Computed values

We ran PBEsol on cubic antiperovskite Sr3NSb (-3% equibiaxial strain in (001), other strain components zero) and found that its energy relative to the unstrained cell is 22.09 meV/atom and its mean in-plane stress, positive in tension is -4.594 GPa.

We ran r²SCAN+D3(BJ) on HfPtSe3Te (P3m1) (+0.75% biaxial strain parallel to (0001)) and found that its energy relative to the unstrained cell is 1.314 meV/atom and its mean in-plane stress, positive in tension is 1.102 GPa.

When β-Ga2O3 (-2.4% biaxial strain parallel to (100)) is calculated with PBEsol, the energy relative to the unstrained cell is 9.320 meV/atom and the mean in-plane stress, positive in tension is -5.983 GPa.

When RuIn3 (P42/mnm) (+1.6% [110] uniaxial strain) is calculated with MACE-MPA-0 (machine-learned potential), the energy relative to the unstrained cell is 2.174 meV/atom and the uniaxial stress, positive in tension is 1.908 GPa.

We ran r2SCAN on Pb2SnSe2Te (P-3m1) (+4.5% biaxial strain in the (10-10) plane, other dimensions held) and found that its energy relative to the unstrained cell is 38.98 meV/atom and its mean in-plane stress, positive in tension is 4.105 GPa.

When HgZn2SeTe2 (Imm2) (+1% [010] uniaxial strain) is calculated with Stillinger-Weber (force field), the energy relative to the unstrained cell is 0.491 meV/atom and the uniaxial stress, positive in tension is 0.568 GPa.

We ran rigid-ion Morse (force field) on rutile SnO2 (P42/mnm) (+2% biaxial strain parallel to (100)) and found that its energy relative to the unstrained cell is 9.352 meV/atom and its mean in-plane stress, positive in tension is 6.146 GPa.

When Ge5Si2C (P3m1) (+0.75% [11-20] uniaxial strain) is calculated with SevenNet-0 (machine-learned potential), the energy relative to the unstrained cell is 0.186 meV/atom and the uniaxial stress, positive in tension is 0.424 GPa.

We ran LDA on hexagonal diamond Si (P63/mmc) (+1.5% biaxial strain parallel to (10-10)) and found that its energy relative to the unstrained cell is 5.870 meV/atom and its mean in-plane stress, positive in tension is 3.075 GPa.

When AlSiP (P3m1) (uniaxially strained by -4.5% along [0001], zero transverse strain) is calculated with WC, the energy relative to the unstrained cell is 23.51 meV/atom and the uniaxial stress, positive in tension is -8.201 GPa.

When rock-salt SrO (Fm-3m) (+3.6% shear strain between [001] and [110]) is calculated with rigid-ion Morse (force field), the energy relative to the unstrained cell is 1.957 meV/atom and the shear stress is 1.024 GPa.

When LuSbI6 (C2) (+2% biaxial strain parallel to (001)) is calculated with optB88-vdW, the energy relative to the unstrained cell is 3.051 meV/atom and the mean in-plane stress, positive in tension is 0.563 GPa.

We ran r2SCAN on monoclinic CoAs2 (+1% [010] uniaxial strain) and found that its energy relative to the unstrained cell is 1.519 meV/atom and its uniaxial stress, positive in tension is 3.157 GPa.

When MgZnTe2 (I-42d) (+1% biaxial strain parallel to (110)) is calculated with r2SCAN, the energy relative to the unstrained cell is 1.464 meV/atom and the mean in-plane stress, positive in tension is 0.748 GPa.

When CaSn2 (P-3m1) (+4.5% uniaxial strain along [11-20]) is calculated with r2SCAN, the energy relative to the unstrained cell is 7.878 meV/atom and the uniaxial stress, positive in tension is 1.755 GPa.

When FrCdCl3 (Pm-3m) (strained +1.5% in shear between [110] and [001]) is calculated with r²SCAN+SOC, the energy relative to the unstrained cell is 0.334 meV/atom and the shear stress is 0.242 GPa.

When GeAsSe (Pnna) (+2.25% uniaxial strain along [010]) is calculated with PET-OMat-S+D3(BJ) (machine-learned potential), the energy relative to the unstrained cell is 1.823 meV/atom and the uniaxial stress, positive in tension is 1.036 GPa.

When Cs3Ag2Cl2Br3 (I4/mmm) (uniaxially strained by +2% along [110], zero transverse strain) is calculated with r2SCAN, the energy relative to the unstrained cell is 1.631 meV/atom and the uniaxial stress, positive in tension is 0.676 GPa.

We ran MACE-MPA-0 (machine-learned potential) on BaCu2GeS4 (P3121) (-0.8% biaxial strain parallel to (0001)) and found that its energy relative to the unstrained cell is 0.862 meV/atom and its mean in-plane stress, positive in tension is -0.779 GPa.

We ran r2SCAN on In7P2As2Sb3 (R3m) (+2.4% uniaxial strain along [0001]) and found that its energy relative to the unstrained cell is 4.708 meV/atom and its uniaxial stress, positive in tension is 2.066 GPa.

We ran r²SCAN+D3(BJ) on TeSe3O8 (Ama2) (uniaxially strained by -3% along [010], zero transverse strain) and found that its energy relative to the unstrained cell is 1.782 meV/atom and its uniaxial stress, positive in tension is -1.336 GPa.

We ran PET-OMat-S+D3(BJ) (machine-learned potential) on chalcopyrite ZnGeN2 (-1% biaxial strain parallel to (001)) and found that its energy relative to the unstrained cell is 1.662 meV/atom and its mean in-plane stress, positive in tension is -2.367 GPa.

When Ag2Au (I4/mmm) (+3% biaxial strain in the (001) plane) is calculated with HSEsol+SOC (remark: doubtful), the energy relative to the unstrained cell is 10.20 meV/atom.

When AgPbBr3 (Pm) (+1.2% biaxial strain parallel to (001)) is calculated with r²SCAN+rVV10, the energy relative to the unstrained cell is 0.860 meV/atom and the mean in-plane stress, positive in tension is 0.314 GPa.

When 2H-SnS2 (-0.8% biaxial strain parallel to (10-10)) is calculated with r²SCAN+D3(BJ), the energy relative to the unstrained cell is 0.803 meV/atom and the mean in-plane stress, positive in tension is -0.712 GPa.

We ran r2SCAN on MgIn2HfO6 (R3) (-3% [11-20] uniaxial strain) and found that its energy relative to the unstrained cell is 6.939 meV/atom and its uniaxial stress, positive in tension is -5.956 GPa.

We ran LDA on Ga2Se2Te (I41md) (+4.5% biaxial strain in the (100) plane, other dimensions held) and found that its energy relative to the unstrained cell is 20.43 meV/atom and its mean in-plane stress, positive in tension is 2.439 GPa.

When Sr4CdHgAs4 (Cm) (+1% equibiaxial strain in (001), other strain components zero) is calculated with PET-OMat-S (machine-learned potential), the energy relative to the unstrained cell is 1.853 meV/atom and the mean in-plane stress, positive in tension is 0.977 GPa.

We ran LDA on Cd2HgZnTe4 (P3m1) (+6.75% shear strain between [0001] and [11-20]) and found that its energy relative to the unstrained cell is 6.166 meV/atom and its shear stress is 0.908 GPa.

When ZrTe (P4/nmm) (+2.4% biaxial strain in the (001) plane, other dimensions held) is calculated with optB88-vdW, the energy relative to the unstrained cell is 18.56 meV/atom and the mean in-plane stress, positive in tension is 4.468 GPa.

We ran GFN1-xTB (tight binding) on SiGe (R-3m) (+3% biaxial strain parallel to (11-20)) and found that its energy relative to the unstrained cell is 18.76 meV/atom and its mean in-plane stress, positive in tension is 4.147 GPa.

When LaNbO4 (I41/a) (+3% [001] uniaxial strain) is calculated with SOGGA, the energy relative to the unstrained cell is 4.429 meV/atom and the uniaxial stress, positive in tension is 3.661 GPa.